Calculated properties

Calculations on the reaction Hhfac* → hfac* + H* on Al-terminated θ-CuAl2(001) (Hhfac: hexafluoroacetylacetone (enol), hfac: hexafluoroacetylacetonate) with r2SCAN+rVV10//rev-vdW-DF2 (remark: the same calculation in rev-vdW-DF2 missed its lab check) yield an activation energy from the adsorbed reactant of 0.69 eV and an energy of the activated complex relative to the reactant in the gas phase of -2.57 eV.

With r2SCAN+rVV10//rev-vdW-DF2, we obtain for the surface reaction CHNH2_ads → CNH2_ads + H_ads on RhAl(110), Al/Rh termination (remark: the same calculation in rev-vdW-DF2 missed its lab check) an activation energy from the adsorbed reactant of 0.63 eV.

With RPBE//rev-vdW-DF2, we obtain for the reaction Ru(PhEt)(chd)* → Ru(chd)* + PhEt* on Ru(0001) precovered with 7.5 NH per nm² (1.59 nm² cell, PhEt: ethylbenzene, chd: 1,3-cyclohexadiene) (remark: DFT didn't follow the whole path; the reactant is unbound in this method, so this means little) an activation energy from the adsorbed reactant of 2.21 eV.

Calculations on the reaction AlH(iPr-amd)* → AlH* + iPr-amd* on Al/Co-terminated CoAl(110) (iPr-amd: N,N'-diisopropylacetamidinate) with RPBE//rev-vdW-DF2 (remark: a much lower path may exist; DFT didn't follow the whole path) yield an activation energy from the adsorbed reactant of 3.37 eV.

With r2SCAN+rVV10//rev-vdW-DF2, we obtain for *SiF3CH3 → *CH3 + *SiF3 on the Si-terminated (111) facet of C54-TiSi2 (remark: the same calculation in rev-vdW-DF2 missed its lab check) an activation energy from the adsorbed reactant of 1.65 eV and an energy of the activated complex relative to the reactant in the gas phase of 1.35 eV.

Calculations on the reaction AlCpCl2* → AlCl2* + (Cp)* on Al-terminated RuAl(100) with rev-vdW-DF2 (remark: this method missed its lab check; the saddle has no imaginary mode on a rigid slab; close to its periodic image, so may depend on the cell's size; the saddle is mainly another motion than the bond's breaking) yield an activation energy from the adsorbed reactant of 0.71 eV and an energy of the activated complex relative to the reactant in the gas phase of -1.74 eV.

With optB88-vdW//rev-vdW-DF2, we obtain for the reaction Mo(PhEt)2* → Mo(cyclo[C(CHCH3)CHCHCHCHCH])(PhEt)* + H* on Mo(110) precovered with 4.6 CN per nm² (1.75 nm² cell, PhEt: ethylbenzene) (remark: the same calculation in rev-vdW-DF2 missed its lab check on clean surfaces' barriers) an activation energy from the adsorbed reactant of 0.65 eV and a reverse barrier referenced to the products adsorbed separately of 1.01 eV.

Calculations on the reaction Mo((CH3)3CN)(N(CH3)2)2* → Mo((CH3)3CN)(N(CH3)2)* + N(CH3)2* on Si-terminated hexagonal MoSi2(10-11) with rev-vdW-DF2 (remark: this method missed its lab check; only an estimate, as no saddle converged) yield an activation energy from the adsorbed reactant of 0.40 eV.

With RPBE//rev-vdW-DF2, we obtain for the reaction Rh(acac)(CO)2* → Rh(CH3C(O)CHC(CH2)O)(CO)2* + H* on Rh(111) (acac: acetylacetonate) an activation energy from the adsorbed reactant of 0.42 eV and an energy of the activated complex relative to the reactant in the gas phase of -0.25 eV.

With r2SCAN+rVV10//rev-vdW-DF2, we obtain for the decomposition Ti(C2H5)F3* → Ti(C2H4)F3* + H* over Al-terminated γ-TiAl(110) (remark: the same calculation in rev-vdW-DF2 missed its lab check; the barrier may be too low, as DFT didn't follow the whole path; the slab's lower magnetic state isn't used) an activation energy from the adsorbed reactant of 0.80 eV.

With r2SCAN+rVV10//rev-vdW-DF2, we obtain for the reaction Rh(acac)(CO)2* → Rh(CO)2* + acac* on Si-terminated MnP-type RhSi(011) (axes b < a < c) (acac: acetylacetonate) (remark: the same calculation in rev-vdW-DF2 missed its lab check) an activation energy from the adsorbed reactant of 0.17 eV and an energy of the activated complex relative to the reactant in the gas phase of -3.12 eV.

Calculations on the surface reaction N(CH3)2* → CH3NCH2* + H* on the Ni-terminated δ-Ni2Si(100) surface (axes b < a < c) with RPBE//rev-vdW-DF2 yield an activation energy from the adsorbed reactant of 0.67 eV.